Calculated properties

At the r2SCAN level, SrPdRuO6 (P312) (remark: has imaginary modes) shows a phonon ω_min (imaginary modes negative) of -99 cm⁻¹.
According to r2SCAN, Li3Ba2NbN4 (C2/c) (remark: without LO-TO splitting) has a highest phonon wavenumber at q = 0 (without LO–TO splitting) of 811 cm⁻¹.
According to r2SCAN, YHfSbO6 (P-31c) (at 600 K) has an intragrain lattice thermal conductivity along a for a grain size of 100 nm of 3.3 W/(m K), a b-axis lattice thermal conductivity of a single 100 nm grain of 3.3 W/(m K) and a c-axis lattice thermal conductivity of a single 100 nm grain of 2.6 W/(m K).
According to r²SCAN+SOC, negative charge carriers (e⁻) in pyrite-type magnesium ditelluride (remark: The undoped crystal's own electrons and holes change the coefficient by 10 μV/K or more up to 10¹⁸ per cm³ at 900 K, and the second set's often at heavier doping and lower temperature too. Those values hang on the gap, and on giving electrons and holes the same relaxation time. r2SCAN usually makes a gap too narrow. HSE06 gives these bands a gap of 1.73 eV) has a 300 K Seebeck coefficient when doped to 1e+18 carriers per cubic centimeter of -408 μV K⁻¹, a 300 K Seebeck coefficient when doped to 1e+19 carriers per cubic centimeter of -218 μV K⁻¹, a 300 K Seebeck coefficient when doped to 1e+20 carriers per cubic centimeter of -85 μV K⁻¹ and a 300 K Seebeck coefficient when doped to 1e+21 carriers per cubic centimeter of -65 μV K⁻¹.